Calculated properties

With LDA, we obtain for chlorine substituting for sulfur (ClS) (3-fold site) in marrite (PbAgAsS3) (1 in every 12 substituted) (remark: doubtful: it includes the strain energy of another functional's geometry) an energy of substitution of -0.17 eV. Calculations on zirconium substituting for titanium (ZrTi) (site 2 of 2) in NiTi3S6 [P-31c] (1 in every 12 substituted) with OFR2 yield an energy of substitution of -0.28 eV. Calculations on scandium substituting for selenium (ScSe) in β-InSe (1 in every 16 substituted) with HSE06 (remark: doubtful: it includes the strain energy of another functional's geometry) yield an energy of substitution of 2.55 eV. Calculations on gallium substituting for titanium (GaTi) in TiSi2 [P3212] (1 in every 9 substituted) with r2SCAN+SOC (remark: doubtful: it includes the strain energy of another functional's geometry) yield an energy of substitution of 3.61 eV.